{"formula": "K5(O2)Br3", "sg": "P4/mbm", "xc": "HSE06 hybrid DFT", "computed direct gap Eg^dir [eV]": 3.28}
{"formula": "Li2CaTe2", "sg": "P-3m1", "case": "NM calculation", "xc": "r2SCAN meta-GGA", "computed direct gap Eg^dir [eV]": 3.71}